{"formula": "InGa4As2Sb3", "sg": "Cm", "case": "neutral As-on-Ga antisite (next to 1 As and 3 Sb), 30-atom cell, from the pure elements", "xc": "PBEsol", "defect formation energy [eV]": 1.5}
{"formula": "Pd2Ni", "sg": "I4/mmm", "case": "v(Ni)^×, 27-atom cell, Pd-rich", "xc": "PBEsol", "defect formation energy [eV]": 1.2}
{"formula": "CsPb2Cl5", "sg": "Immm", "case": "v(Cl)^× (4-fold site), 32-atom cell, from the pure elements", "xc": "SCAN+rVV10", "remark": "doubtful: it includes the strain energy of another functional's geometry", "defect formation energy [eV]": 3.6}
{"formula": "KAgCdS2", "sg": "P2/c", "case": "Ag(Cd)^×, 30-atom cell, from the pure elements", "xc": "HSE06", "remark": "doubtful: it includes the strain energy of another functional's geometry", "defect formation energy [eV]": 1.9}
{"formula": "NaCaCoH6", "sg": "F-43m", "case": "v(Ca)^×, 36-atom cell, from the pure elements", "xc": "r2SCAN", "defect formation energy [eV]": 7.5}
{"formula": "SrYAl4", "sg": "F-43m", "case": "v(Sr)^×, 24-atom cell, from the pure elements", "xc": "r2SCAN", "defect formation energy [eV]": 1.5}
{"formula": "Mg2Zn3Al", "sg": "R-3m", "case": "Al(Zn)^×, 24-atom cell, from the pure elements", "xc": "PET-MAD-S 1.6 (machine-learned potential)", "defect formation energy [eV]": 0.3}
{"formula": "LaPtCu4", "sg": "F-43m", "case": "v(La)^×, 24-atom cell, from the pure elements", "xc": "PBEsol", "defect formation energy [eV]": 3.9}